First-principles data

| formula | space group | method | result |
|---|---|---|---|
| SrIn2Ag3 | P6/mmm, No. 191 | PBEsol | elastic constant C33 132.2 GPa; elastic constant C44 30.25 GPa; Drude plasma energy (mean over directions) 5.030 eV; Drude plasma energy (in the basal plane) 4.371 eV; Drude plasma energy (along c) 6.140 eV; resistivity times mean free path, ρλ (mean over directions) 14.96 10⁻¹⁶ Ω m² |
| CuAlI4 | I-4 | PBEsol | elastic constant C33 21.58 GPa; elastic constant C44 12.03 GPa; Poisson's ratio (Hill average) 0.188; longitudinal speed of sound in a polycrystal 2.007 km/s; transverse speed of sound in a polycrystal 1.244 km/s; elastic Debye temperature 124.1 K |
| Sc2HfCu2 | P-3m1, No. 164 | PBEsol | elastic constant C33 131.1 GPa; elastic constant C44 36.64 GPa; Drude plasma energy (mean over directions) 2.645 eV; Drude plasma energy (in the basal plane) 2.739 eV; Drude plasma energy (along c) 2.446 eV; resistivity times mean free path, ρλ (along c) 19.81 10⁻¹⁶ Ω m² |
| BaMg2Bi2O8 | R-3, No. 148 | PBEsol | elastic constant C33 46.38 GPa; elastic constant C44 28.89 GPa; Poisson's ratio (Hill average) 0.284; longitudinal speed of sound in a polycrystal 3.664 km/s; transverse speed of sound in a polycrystal 2.011 km/s; elastic Debye temperature 274.0 K |